First-principles data

| Crystal | Symmetry | Method | V/N [Å3/atom] |
|---|---|---|---|
| CoNiZr4 | #97 | LDA | 17 |
| Be2CdPbSe4 | #82 | HSE06 | 24 |